Relaxed structures from a DFT study of Mo on Si's site at the perfect 60° dislocation in Si (Fd-3m)

They can include metastable forms and reference structures, such as a clean host or a free molecule. Learned potentials proposed many of the starting structures, and made any amorphous part.

The defect in the dipole's cell (MoSi575, charge -2), relaxed in r2SCAN:
576
Lattice="18.2425 -18.9558 -1.0481 21.6862 18.9558 0.6063 0 0 15.3992" pbc="T T T"
Si 17.631 -2.762 -0.059
Si 23.91 -0.385 -0.141
Si 26.078 0.465 -0.127
Si 19.835 -16.202 0.01
Si 22.113 -15.393 0.022
Si 15.479 -3.597 0.007
Si 22.129 -3.55 -0.028
Si 24.343 -2.731 0.002
Si 15.493 -15.43 0.074
Si 15.657 -13.078 0.137
Si 22.287 -13.029 0.072
Si 24.556 -12.267 0.113
Si 17.863 -12.246 0.09
Si 17.906 -9.886 0.107
Si 24.602 -9.876 0.111
Si 20.116 -9.078 0.083
Si 13.501 -6.833 0.145
Si 20.062 -6.715 0.053
Si 26.843 -6.661 0.126
Si 15.645 -5.95 0.087
Si 22.275 -5.917 0.053
Si 11.287 -3.173 0.144
Si 13.547 -9.153 0.174
Si 26.854 -9.082 0.169
Si 29.089 -5.783 0.189
Si 29.067 -3.329 0.158
Si 11.348 -9.893 0.338
Si 10.879 -0.925 0.33
Si 31.486 -2.691 0.358
Si 9.122 -6.138 0.481
Si 31.998 -0.366 0.508
Si 38.771 -0.433 0.517
Si 6.905 -6.777 0.6
Si 9.13 -3.851 0.588
Si 34.35 0.444 0.582
Mo 29.453 0.296 0.679
Si 34.945 2.755 0.74
Si 4.96 -2.738 0.754
Si 30.805 3.816 0.874
Si 33.037 6.753 0.877
Si 5.408 -0.404 0.969
Si 7.686 0.315 1.038
Si 1.115 0.42 0.973
Si 30.819 6.106 0.993
Si 8.397 2.62 1.134
Si 28.832 2.655 1.129
Si 28.602 9.873 1.133
Si 10.841 3.286 1.342
Si 10.845 5.738 1.297
Si 26.476 6.787 1.311
Si 13.088 9.049 1.316
Si 26.412 9.113 1.292
Si 24.288 13.066 1.344
Si 17.685 5.905 1.43
Si 24.323 5.926 1.382
Si 13.097 6.625 1.36
Si 19.898 6.703 1.425
Si 19.837 9.066 1.397
Si 15.34 9.85 1.374
Si 22.048 9.873 1.37
Si 15.38 12.242 1.374
Si 22.082 12.233 1.392
Si 17.647 13.011 1.413
Si 24.428 15.42 1.416
Si 15.631 2.72 1.495
Si 22.341 2.746 1.534
Si 17.841 3.54 1.512
Si 24.497 3.573 1.464
Si 17.805 15.378 1.467
Si 20.082 16.184 1.476
Si 13.976 -0.46 1.674
Si 20.56 -0.412 1.728
Si 16.118 0.384 1.663
Si 22.74 0.404 1.741
Si 18.772 -15.397 1.945
Si 18.766 -3.565 1.882
Si 14.373 -2.811 1.926
Si 20.952 -2.759 1.872
Si 27.394 -0.259 1.851
Si 16.54 -16.246 1.969
Si 18.95 -13.039 2.003
Si 21.183 -12.232 1.998
Si 21.233 -9.867 2.008
Si 16.812 -9.091 2.037
Si 23.468 -9.078 2.026
Si 16.747 -6.739 2.012
Si 23.431 -6.7 1.989
Si 18.932 -5.924 1.969
Si 25.664 -5.888 2.03
Si 12.356 -3.904 2.047
Si 25.562 -3.503 1.96
Si 27.806 -2.622 2.045
Si 14.605 -12.251 2.071
Si 14.628 -9.916 2.096
Si 27.979 -9.928 2.114
Si 30.226 -6.636 2.143
Si 12.432 -6.188 2.122
Si 32.509 -5.896 2.248
Si 10.241 -9.169 2.3
Si 32.624 -3.512 2.292
Si 34.957 -2.765 2.347
Si 10.226 -6.866 2.363
Si 35.457 -0.432 2.437
Si 37.734 0.381 2.449
Si 5.854 -5.954 2.548
Si 8.106 -2.945 2.549
Si 31.019 0.852 2.45
Si 5.915 -3.625 2.647
Si 33.997 3.639 2.697
Si 10.832 -0.894 2.777
Si 31.783 3.034 2.793
Si 34.086 5.963 2.78
Si 2.163 -0.395 2.897
Si 4.448 0.417 2.936
Si 8.551 -0.662 2.959
Si 4.956 2.747 2.994
Si 29.731 6.817 2.959
Si 29.7 9.122 3.026
Si 7.298 3.47 3.06
Si 27.781 3.529 3.141
Si 7.427 5.858 3.094
Si 27.613 5.902 3.155
Si 9.713 6.595 3.199
Si 11.964 9.891 3.223
Si 25.318 9.923 3.207
Si 12.151 2.621 3.322
Si 14.29 5.868 3.306
Si 16.525 6.682 3.342
Si 23.208 6.721 3.304
Si 16.48 9.061 3.308
Si 23.143 9.076 3.285
Si 18.717 9.852 3.322
Si 18.759 12.219 3.334
Si 25.337 12.255 3.251
Si 20.995 13.025 3.327
Si 25.625 2.787 3.393
Si 14.4 3.487 3.383
Si 21.195 3.553 3.436
Si 21.022 5.912 3.354
Si 21.16 15.385 3.389
Si 23.398 16.226 3.368
Si 12.686 0.301 3.5
Si 19.009 2.745 3.457
Si 17.231 -0.423 3.631
Si 19.398 0.398 3.623
Si 23.951 -0.4 3.684
Si 26.12 0.472 3.683
Si 22.118 -3.556 3.819
Si 17.64 -2.766 3.797
Si 24.334 -2.747 3.845
Si 19.837 -16.199 3.859
Si 15.506 -15.432 3.908
Si 22.111 -15.386 3.87
Si 22.288 -13.024 3.921
Si 17.865 -12.249 3.937
Si 20.114 -9.082 3.931
Si 20.059 -6.718 3.899
Si 15.646 -5.954 3.942
Si 22.272 -5.922 3.9
Si 15.491 -3.6 3.852
Si 11.209 -2.996 3.857
Si 15.658 -13.077 3.974
Si 24.556 -12.262 3.96
Si 17.904 -9.889 3.955
Si 24.604 -9.873 3.959
Si 26.856 -9.08 4.02
Si 13.515 -6.866 4.05
Si 26.848 -6.658 3.977
Si 29.098 -5.781 4.046
Si 29.096 -3.341 4.001
Si 13.555 -9.176 4.054
Si 11.348 -9.896 4.197
Si 31.505 -2.637 4.195
Si 32.1 -0.297 4.211
Si 9.13 -6.096 4.316
Si 6.913 -6.755 4.439
Si 9.121 -3.795 4.411
Si 38.778 -0.437 4.363
Si 34.431 0.414 4.357
Si 4.984 -2.738 4.62
Si 34.968 2.735 4.571
Si 33.035 6.753 4.74
Si 1.102 0.424 4.814
Si 30.809 3.828 4.791
Si 5.505 -0.414 4.86
Si 30.813 6.118 4.868
Si 7.854 0.295 4.975
Si 8.429 2.627 4.994
Si 26.475 6.783 5.049
Si 28.604 9.89 4.971
Si 26.415 9.113 5.085
Si 28.727 2.947 5.23
Si 10.856 3.293 5.2
Si 10.852 5.742 5.152
Si 24.322 5.933 5.219
Si 13.101 6.627 5.212
Si 13.09 9.05 5.169
Si 19.837 9.066 5.247
Si 15.342 9.85 5.226
Si 22.048 9.874 5.217
Si 15.385 12.24 5.227
Si 22.083 12.236 5.242
Si 24.292 13.067 5.198
Si 15.62 2.721 5.341
Si 24.484 3.581 5.297
Si 17.682 5.902 5.281
Si 19.895 6.702 5.275
Si 17.651 13.009 5.262
Si 17.811 15.374 5.313
Si 24.442 15.423 5.277
Si 20.084 16.182 5.322
Si 22.332 2.748 5.367
Si 17.837 3.535 5.36
Si 13.844 -0.502 5.497
Si 16.014 0.374 5.498
Si 22.734 0.404 5.548
Si 20.567 -0.415 5.558
Si 18.767 -3.57 5.736
Si 20.951 -2.762 5.722
Si 27.269 -0.328 5.682
Si 16.54 -16.241 5.818
Si 18.775 -15.4 5.798
Si 21.184 -12.235 5.85
Si 23.426 -6.704 5.84
Si 18.937 -5.928 5.82
Si 12.285 -3.732 5.811
Si 25.551 -3.512 5.803
Si 14.376 -2.811 5.763
Si 18.949 -13.041 5.854
Si 14.618 -12.276 5.924
Si 21.231 -9.869 5.858
Si 16.814 -9.094 5.888
Si 23.467 -9.082 5.876
Si 16.753 -6.74 5.863
Si 12.387 -6.057 5.939
Si 25.66 -5.894 5.88
Si 27.799 -2.648 5.868
Si 14.642 -9.949 5.955
Si 27.981 -9.923 5.965
Si 30.234 -6.631 5.994
Si 10.246 -9.137 6.144
Si 32.513 -5.877 6.093
Si 32.635 -3.486 6.127
Si 10.219 -6.835 6.205
Si 34.972 -2.763 6.196
Si 31.401 0.651 6.236
Si 35.475 -0.433 6.272
Si 37.75 0.382 6.298
Si 5.87 -5.95 6.401
Si 8.167 -2.945 6.421
Si 29.12 0.882 6.385
Si 5.957 -3.617 6.51
Si 34.032 3.622 6.535
Si 31.843 2.938 6.623
Si 34.097 5.95 6.629
Si 2.138 -0.392 6.729
Si 4.405 0.429 6.747
Si 4.955 2.752 6.836
Si 29.717 6.868 6.814
Si 8.748 -0.718 6.917
Si 7.298 3.484 6.901
Si 7.427 5.868 6.94
Si 29.703 9.166 6.874
Si 27.589 3.874 7.039
Si 27.517 6.16 7.014
Si 9.714 6.602 7.048
Si 25.335 9.897 7.042
Si 23.216 6.727 7.148
Si 23.147 9.081 7.132
Si 11.967 9.894 7.076
Si 25.353 12.24 7.093
Si 12.155 2.591 7.182
Si 25.574 2.79 7.235
Si 14.4 3.477 7.238
Si 14.289 5.861 7.159
Si 21.029 5.912 7.201
Si 16.524 6.678 7.194
Si 16.48 9.057 7.159
Si 18.716 9.85 7.173
Si 18.757 12.218 7.186
Si 20.992 13.023 7.178
Si 21.151 15.383 7.238
Si 23.384 16.226 7.212
Si 19.012 2.745 7.304
Si 21.199 3.551 7.281
Si 17.228 -0.419 7.446
Si 12.75 0.276 7.427
Si 23.838 -0.403 7.52
Si 19.406 0.398 7.452
Si 25.977 0.441 7.502
Si 17.63 -2.761 7.64
Si 19.842 -16.203 7.713
Si 22.117 -15.394 7.724
Si 15.479 -3.595 7.707
Si 22.114 -3.559 7.669
Si 24.323 -2.741 7.69
Si 15.514 -15.437 7.768
Si 15.663 -13.085 7.834
Si 22.289 -13.029 7.773
Si 24.558 -12.266 7.813
Si 17.866 -12.25 7.789
Si 17.905 -9.89 7.806
Si 24.605 -9.874 7.811
Si 20.114 -9.082 7.783
Si 13.503 -6.827 7.844
Si 20.057 -6.72 7.752
Si 26.85 -6.653 7.826
Si 15.646 -5.948 7.786
Si 22.269 -5.924 7.751
Si 29.103 -3.314 7.847
Si 11.287 -3.169 7.844
Si 13.552 -9.146 7.873
Si 26.858 -9.077 7.87
Si 29.1 -5.767 7.891
Si 11.352 -9.875 8.038
Si 10.878 -0.921 8.03
Si 31.535 -2.637 8.055
Si 9.122 -6.132 8.18
Si 38.781 -0.434 8.228
Si 32.24 -0.329 8.169
Si 34.512 0.392 8.235
Si 6.904 -6.768 8.3
Si 9.13 -3.847 8.287
Si 34.982 2.726 8.426
Si 4.958 -2.739 8.454
Si 30.826 3.848 8.577
Si 33.047 6.774 8.575
Si 5.399 -0.403 8.671
Si 7.681 0.314 8.739
Si 1.122 0.417 8.681
Si 30.831 6.136 8.688
Si 29.063 0.918 8.837
Si 8.395 2.619 8.834
Si 28.597 9.883 8.834
Si 28.661 3.171 8.942
Si 10.841 3.286 9.042
Si 10.846 5.739 8.998
Si 26.439 6.842 8.979
Si 13.091 9.048 9.018
Si 26.395 9.154 8.977
Si 24.292 13.057 9.038
Si 17.69 5.906 9.13
Si 24.306 5.938 9.078
Si 13.099 6.625 9.061
Si 19.903 6.704 9.124
Si 19.84 9.068 9.097
Si 15.343 9.852 9.075
Si 22.051 9.875 9.067
Si 15.384 12.246 9.075
Si 22.082 12.235 9.092
Si 17.652 13.012 9.116
Si 24.426 15.415 9.115
Si 15.636 2.722 9.195
Si 22.318 2.748 9.229
Si 17.848 3.541 9.212
Si 24.467 3.584 9.152
Si 17.813 15.378 9.17
Si 20.089 16.184 9.179
Si 13.979 -0.457 9.375
Si 20.548 -0.412 9.427
Si 27.203 -0.291 9.448
Si 16.123 0.386 9.366
Si 22.724 0.407 9.431
Si 18.779 -15.398 9.648
Si 18.763 -3.566 9.582
Si 25.553 -3.496 9.647
Si 14.376 -2.806 9.627
Si 20.948 -2.759 9.571
Si 16.55 -16.247 9.672
Si 18.952 -13.039 9.704
Si 21.185 -12.231 9.699
Si 21.234 -9.865 9.708
Si 16.81 -9.095 9.736
Si 23.469 -9.076 9.725
Si 16.746 -6.742 9.712
Si 23.429 -6.697 9.688
Si 18.93 -5.925 9.669
Si 25.663 -5.882 9.726
Si 12.358 -3.898 9.747
Si 27.793 -2.609 9.703
Si 14.602 -12.262 9.765
Si 14.626 -9.923 9.794
Si 27.98 -9.927 9.814
Si 30.229 -6.631 9.84
Si 12.437 -6.18 9.822
Si 32.511 -5.89 9.948
Si 10.247 -9.151 10
Si 32.629 -3.503 9.988
Si 31.168 0.713 9.986
Si 10.229 -6.852 10.063
Si 34.964 -2.768 10.056
Si 8.106 -2.944 10.249
Si 35.479 -0.441 10.169
Si 37.747 0.379 10.173
Si 5.853 -5.951 10.25
Si 5.914 -3.623 10.348
Si 31.783 2.941 10.445
Si 33.99 3.612 10.362
Si 10.832 -0.891 10.476
Si 34.082 5.946 10.469
Si 2.154 -0.398 10.611
Si 4.442 0.416 10.644
Si 8.55 -0.661 10.659
Si 4.954 2.746 10.698
Si 29.738 6.84 10.662
Si 29.706 9.143 10.726
Si 7.297 3.469 10.762
Si 7.427 5.858 10.795
Si 27.617 3.799 10.915
Si 27.549 6.107 10.885
Si 9.713 6.596 10.899
Si 11.965 9.893 10.923
Si 25.316 9.927 10.918
Si 12.153 2.622 11.022
Si 14.293 5.868 11.006
Si 16.528 6.682 11.042
Si 23.207 6.725 11.01
Si 16.484 9.061 11.008
Si 23.141 9.08 10.988
Si 18.72 9.853 11.024
Si 18.76 12.222 11.039
Si 25.335 12.257 10.955
Si 20.997 13.026 11.031
Si 25.567 2.801 11.093
Si 14.403 3.487 11.084
Si 21.198 3.554 11.145
Si 21.023 5.913 11.058
Si 21.157 15.387 11.097
Si 23.398 16.22 11.073
Si 12.687 0.302 11.2
Si 19.013 2.746 11.162
Si 17.24 -0.42 11.336
Si 19.409 0.401 11.333
Si 23.931 -0.385 11.382
Si 26.094 0.491 11.364
Si 22.12 -3.549 11.518
Si 17.644 -2.763 11.499
Si 24.335 -2.733 11.541
Si 19.832 -16.2 11.567
Si 15.498 -15.437 11.6
Si 22.107 -15.386 11.575
Si 22.286 -13.024 11.622
Si 17.862 -12.25 11.636
Si 20.114 -9.08 11.631
Si 20.06 -6.715 11.599
Si 15.65 -5.949 11.642
Si 22.273 -5.917 11.599
Si 15.494 -3.596 11.552
Si 11.21 -2.993 11.558
Si 15.654 -13.08 11.672
Si 24.555 -12.262 11.66
Si 17.904 -9.889 11.655
Si 24.603 -9.872 11.659
Si 26.855 -9.078 11.718
Si 13.52 -6.86 11.748
Si 26.843 -6.655 11.674
Si 29.089 -5.773 11.736
Si 29.081 -3.325 11.685
Si 13.564 -9.168 11.752
Si 11.358 -9.882 11.892
Si 31.485 -2.656 11.897
Si 9.132 -6.092 12.018
Si 32.002 -0.313 11.955
Si 6.915 -6.749 12.141
Si 9.122 -3.792 12.112
Si 38.755 -0.435 12.099
Si 34.362 0.413 12.056
Si 4.985 -2.739 12.322
Si 34.958 2.727 12.253
Si 33.055 6.77 12.428
Si 1.088 0.424 12.533
Si 30.881 3.833 12.451
Si 5.507 -0.415 12.562
Si 30.843 6.125 12.552
Si 7.855 0.294 12.676
Si 8.43 2.626 12.695
Si 28.606 9.897 12.677
Si 28.724 3.185 12.834
Si 26.455 6.835 12.828
Si 26.406 9.152 12.822
Si 10.856 3.293 12.9
Si 10.852 5.742 12.851
Si 24.318 5.939 12.931
Si 13.101 6.626 12.91
Si 13.09 9.049 12.867
Si 19.838 9.065 12.95
Si 15.343 9.848 12.925
Si 22.049 9.874 12.922
Si 15.383 12.238 12.926
Si 22.084 12.235 12.946
Si 24.294 13.062 12.906
Si 15.621 2.721 13.043
Si 24.488 3.585 13.027
Si 17.683 5.901 12.982
Si 19.897 6.7 12.98
Si 17.648 13.011 12.969
Si 17.802 15.377 13.028
Si 24.443 15.419 12.982
Si 20.076 16.183 13.033
Si 22.337 2.751 13.085
Si 17.839 3.535 13.065
Si 13.845 -0.502 13.197
Si 16.016 0.374 13.2
Si 20.59 -0.407 13.273
Si 22.766 0.413 13.281
Si 18.774 -3.565 13.437
Si 20.96 -2.756 13.426
Si 27.241 -0.3 13.371
Si 16.515 -16.241 13.523
Si 18.758 -15.401 13.5
Si 21.18 -12.233 13.55
Si 23.429 -6.696 13.539
Si 18.941 -5.924 13.52
Si 12.286 -3.732 13.511
Si 25.556 -3.493 13.501
Si 14.377 -2.811 13.464
Si 18.943 -13.041 13.554
Si 14.62 -12.271 13.622
Si 21.231 -9.866 13.558
Si 16.817 -9.09 13.588
Si 23.469 -9.077 13.575
Si 16.756 -6.736 13.563
Si 12.388 -6.058 13.639
Si 25.664 -5.882 13.579
Si 27.804 -2.622 13.562
Si 14.645 -9.944 13.655
Si 27.978 -9.925 13.662
Si 30.223 -6.632 13.687
Si 10.25 -9.14 13.843
Si 32.504 -5.891 13.791
Si 32.613 -3.503 13.827
Si 29.016 1.134 13.826
Si 10.221 -6.837 13.905
Si 34.941 -2.758 13.908
Si 35.356 -0.413 14.011
Si 37.677 0.388 14.023
Si 31.309 0.711 13.974
Si 5.871 -5.951 14.104
Si 8.168 -2.946 14.123
Si 5.959 -3.618 14.211
Si 34.046 3.634 14.213
Si 31.862 2.967 14.334
Si 34.1 5.959 14.324
Si 2.144 -0.393 14.432
Si 4.408 0.429 14.449
Si 4.956 2.752 14.537
Si 29.735 6.858 14.51
Si 8.751 -0.72 14.617
Si 7.298 3.484 14.601
Si 7.426 5.868 14.639
Si 29.709 9.157 14.57
Si 27.551 6.119 14.746
Si 9.713 6.601 14.747
Si 27.683 3.821 14.844
Si 23.147 9.079 14.838
Si 11.963 9.894 14.771
Si 25.334 9.903 14.777
Si 25.353 12.244 14.81
Si 12.154 2.59 14.881
Si 25.624 2.796 14.946
Si 14.397 3.477 14.937
Si 14.287 5.861 14.858
Si 21.03 5.91 14.908
Si 16.522 6.677 14.893
Si 23.217 6.725 14.862
Si 16.479 9.056 14.858
Si 18.714 9.849 14.873
Si 18.756 12.215 14.887
Si 20.991 13.021 14.879
Si 21.151 15.381 14.94
Si 23.383 16.227 14.914
Si 19.014 2.745 15.01
Si 21.202 3.55 14.995
Si 17.231 -0.42 15.147
Si 12.749 0.275 15.126
Si 19.411 0.397 15.157
